Simulation summary

cubic AsB (space group F-43m), substitutional Ge on the B site at the As-core 30° Shockley partial, Burgers vector 1/6⟨112⟩, line along ⟨110⟩, glide plane (111), core structure: glide set, with its core atoms paired along the line, one defect per 13.5 Å of line
functional: r²SCAN
nearest-neighbour distance of Ge in the bulk, charge state +1: 2.32 Å
q_Löwdin(Ge), bulk, defect charge +1: 0.14 e